{"compound": "AgIn₂₃Sb₈S₄₈", "space_group": "Pm", "method": "HSEsol", "ΔHf [eV atom⁻¹]": -0.52}
{"compound": "Ra₂Nb₄O₇ (radium niobium oxide)", "space_group": "I4/mmm", "method": "r2SCAN", "bulk modulus K [GPa]": 151}
{"compound": "Nb₆As₇ (niobium arsenide)", "space_group": "P6̄m2", "system": "(0001) slab", "method": "r2SCAN", "WF [eV]": 5.06}
{"compound": "Heusler MgNi2In", "space_group": "Fm-3m", "system": "(221) surface, no spin", "method": "r2SCAN", "WF [eV]": 4.02}